With PBE, we obtain for NbAlBi in Cc a mean distance from the Al site to its 4 nearest neighbours of 2.881 Å. Calculations on ScAl3N4 in Pm with r2SCAN yield a mean distance from the Al site to its 4 nearest neighbours of 1.911 Å. With LDA, we obtain for CdAlS2Cl in P2/m a mean distance from the Al site to its 4 nearest neighbours of 2.300 Å.